single N-for-O substitution in amorphous-phase InGaZnO4, at an O site originally bonded to In at 2.06 Å, Zn at 2.16 Å, In at 2.21 Å, In at 2.24 Å, Fermi level at the conduction band minimum, against ½N2 and ½O2 by HSE06 (remark: a learned potential made the glass; not checked against measurements, and a related check on crystals missed; one site in one model) => formation energy (charge +1) 6.39 eV
cyclic fragment cyclo[C(CH2CH3)(SiCl)CHCHCHCH] on Ni-terminated δ-Ni2Si(100), indexed with b < a < c by rev-vdW-DF2 (remark: this method missed its lab check) => formation energy (against CH4(g), SiH4(g), HCl(g) and H2(g)) 3.87 eV
CCN on the (0001) surface of ruthenium by rev-vdW-DF2 (remark: this method missed its lab check) => formation energy (against CH4(g), NH3(g) and H2(g)) 3.51 eV
Ni(cyclo[CCHCHCHCH])(CH2CHCH2) adsorbed on Al/Ni-terminated NiAl(110) by r2SCAN+rVV10//rev-vdW-DF2 (remark: the same calculation in rev-vdW-DF2 missed its lab check) => formation energy (against Ni(s), CH4(g) and H2(g)) 9.64 eV
Ir(cyclo[CCHCHCHCH]) adsorbed on Ir(111) by optB88-vdW//rev-vdW-DF2 (remark: the same calculation in rev-vdW-DF2 missed its lab check) => formation energy (against Ir(s), CH4(g) and H2(g)) 6.10 eV
CH3C adsorbed on Si-terminated Mo3Si(110) by r2SCAN+rVV10//rev-vdW-DF2 (remark: the same calculation in rev-vdW-DF2 missed its lab check) => formation energy (against CH4(g) and H2(g)) 2.08 eV
atomic Si adsorbed on Si-terminated C54-TiSi2(111) by RPBE//rev-vdW-DF2 (remark: the same calculation in rev-vdW-DF2 missed its lab check; the surface itself rearranges) => formation energy (against SiH4(g) and H2(g)) 0.25 eV
O_i defect in amorphous In-Ga-Zn oxide, cation ratio In:Ga:Zn = 2:1:1, at a site where it rests at charge 0 as a peroxide ion, with O bonded to In at 2.25 Å, In at 2.38 Å, In at 2.43 Å, and O bonded to In at 2.27 Å, Ga at 2.34 Å, In at 2.47 Å, Fermi level at the conduction band minimum, against ½O2 by DD-PBE0 (remark: a learned potential made the glass; not checked against measurements, and a related check on crystals missed; one site in one model) => formation energy (charge 0) 0.76 eV
molecular N2 interstitial defect in amorphous GaZnO (Ga/Zn = 1/1), at a site beside a void where it rests at charge 0 as an N2 molecule, with N bonded to no metal, and N bonded to no metal, Fermi level at the conduction band minimum, against N2 gas by HSE06 (remark: a learned potential made the glass; not checked against measurements; without dispersion; one site in one model) => formation energy (charge 0) 1.44 eV
SiN(CH3)2 on the (321) surface of molybdenum by rev-vdW-DF2 (remark: this method missed its lab check) => formation energy (against CH4(g), NH3(g), SiH4(g) and H2(g)) -0.95 eV
SiH2Cl on the (211) surface of rhodium by RPBE//rev-vdW-DF2 (remark: the same calculation in rev-vdW-DF2 missed its lab check; a bond is so stretched that an adsorbate may be little more than its pieces; some starts fell apart, so it may be short-lived) => formation energy (against SiH4(g), HCl(g) and H2(g)) -2.26 eV
IrF(ads) on IrSi(011) (b < a < c setting) with outermost Si layer by r2SCAN+rVV10//rev-vdW-DF2 (remark: the same calculation in rev-vdW-DF2 missed its lab check) => formation energy (against Ir(s), HF(g) and H2(g)) 0.68 eV
Al(iPr-amd) adsorbed on Co(0001), iPr-amd: N,N'-diisopropylacetamidinate by optB88-vdW//rev-vdW-DF2 (remark: the same calculation in rev-vdW-DF2 missed its lab check) => formation energy (against Al(s), CH4(g), NH3(g) and H2(g)) 3.62 eV
dmap adsorbed on Al-terminated θ-CuAl2(001), dmap: 1-dimethylamino-2-propoxide by rev-vdW-DF2 (remark: this method missed its lab check) => formation energy (against CH4(g), H2O(g), NH3(g) and H2(g)) 2.07 eV
CH2CH on the (111) surface of copper by RPBE//rev-vdW-DF2 (remark: the same calculation in rev-vdW-DF2 missed its lab check) => formation energy (against CH4(g) and H2(g)) 3.55 eV
an interstitial N2 molecule in amorphous In-Zn oxide (In:Zn = 1:1), at a site beside a void where it rests at charge 0 as an N2 molecule, with N bonded to Zn at 2.22 Å, and N bonded to no metal, Fermi level at the conduction band minimum, against N2 gas by HSE06 (relaxed in HSE06) (remark: a learned potential made the glass; not checked against measurements; without dispersion; one site in one model) => formation energy (charge 0) 1.75 eV